When Be₄Si₃CN₈ in C2 is calculated with r2SCAN meta-GGA, the minimum first-shell distance around Be is 1.633 Å and the maximum distance from Be to its first-shell neighbors is 1.883 Å.